r2SCAN run on Ni at the Σ = 9 (114)[1-10] symmetric tilt grain boundary in fcc Rh, substituting for Rh, 3.26 solute atoms per nm² (remark: the functionals differ on the solute's moment) finished: Ni dopant magnetic moment = 0.78 μ_B